HSE06 gives half-Heusler CoZrAs (+1.2% (001) biaxial strain) a lowest optical phonon frequency at Γ (imaginary shown as negative) of 215.1 1/cm.